DFT results

Formula	Space group	Functional	Structural energy difference relative to the P4mm form [meV per atom]
SrTiO$_{3}$	R3m	PBEsol+U	0.000
ilmenite-type MgGeO$_{3}$	-	rev-vdW-DF2	-298.2